Simulation summary

reaction Ta((CH3)3CN)(N(CH3)2)3(NH3)* → Ta((CH3)3CN)(N(CH3)2)3* + NH3* on N-terminated ε-TaN(10-11) by rev-vdW-DF2 → Ta-N distance in the transition state (breaking bond) 3.24 Å, magnitude of the transition state's imaginary frequency (rigid slab) 146 cm-1, net Bader charge on the adsorbate in the transition state -0.17 e, zero-point correction to the forward barrier -0.05 eV